Calculated properties

At the harmonic transition-state theory on r2SCAN+rVV10//rev-vdW-DF2 level, the reaction MoO2(acac)2* → MoO(acac)2* + O* on Mo(321) precovered with 5.4 CH3 per nm² (1.67 nm² cell, acac: acetylacetonate) (remark: the same calculation in rev-vdW-DF2 missed its lab check on clean surfaces' barriers; the barrier may be far too high, as the path may not begin at the reactant's lowest pose; the layer rearranges into a higher form than its reference, and a lower one may exist; the search may have missed a lower arrangement of the layer; may be too fast, as any rise to the separated fragments isn't counted) shows a common logarithm of the reaction probability per surface collision from the gas phase at 300 °C, layer blocking not included of 0.0.